Simulation summary

According to GGA-PBEsol, Cu diffusion along the Σ5(310)[001] STGB in fcc Ir (remark: the same calculation in r2SCAN missed its lab check) has an energy of substitutional Cu relative to the lowest-energy Cu configuration there of 0.00 eV, an energy difference between the substitutional Cu–vacancy pair on Ir sites and the most stable state of Cu there of 1.55 eV and an energy difference between the Cu interstitial or interstitialcy and the most stable state of Cu there of 0.48 eV.